First-principles data

monoclinic zirconia, La_Zr–Ga_Zr center, charge -1, spin 1/2, about C1 symmetry, nucleus: Zr with 7 O at 2.07 to 2.22 Å, 2.18 Å from the atom with the most spin
functional: HSE
remark: this charge is never the stable one; the isotropic part lacks core polarization
⁹¹Zr anisotropic hyperfine coupling constant b (A∥ = a + 2b): 0.29 MHz